Simulation summary

r²SCAN predicts that monoclinic Y₂Zr₂N₃ (C2/m) has a D_calc of 6.16 g/cc, an energy above the convex hull of competing phases of 41 meV/atom and a density of states at the Fermi level of 0.34 per eV per atom.
r²SCAN gives a monoclinic Li₃NiIr₅Zn(401̄) slab (Cm) (no spin) a surface energy per unit area of 1.9 J m-2.
As measured, ZnO (P63mc) has a thermal conductivity of 0.54 W/(cm K) (wurtzite, approximate value). Boltzmann equation in r2SCAN gives zinc monoxide (temperature: 300) a lattice thermal conductivity (κ_xx + κ_yy + κ_zz)/3 at 300 K (r2SCAN, BTE) of 48.05 W m-1 K-1, a lattice thermal conductivity along the least conductive direction at 300 K (r2SCAN) of 45.5 W m-1 K-1, a max-to-min anisotropy ratio of the phonon thermal conductivity at 300 K from r²SCAN BTE calculations of 1.17, an average phonon broadening relative to mode frequency at 300 K from the BTE with the r2SCAN functional of 0.78 % and an off-diagonal fraction κ_OD/κ_L at 300 K (BTE, r2SCAN) of 0.20 %.
GGA-PBEsol predicts that trigonal Re₂SiO₆ (P3̄1m) has a calculated band gap E_g of 0.6 eV.
r2SCAN+rVV10 gives olivine-type Ca₂GeS₄ a formation energy of -1.6 eV/atom.
HSE gives Ga(SeO4)F (C2/c) a magnetic moment per atom of 0.0 Bohr magnetons per atom.
HSE predicts that tetragonal ZnIn₂O₂F₄ (P4₂/mnm) has a calculated lowest direct bandgap of 3.63 eV.
r²SCAN gives VWO4 (C2/m) a largest local moment of 1.39 μ_B, a net magnetization of 0.37 T and a magnetic energy difference ΔE = E_other − E_FM (lowest-energy other order) of 8 meV per magnetic atom.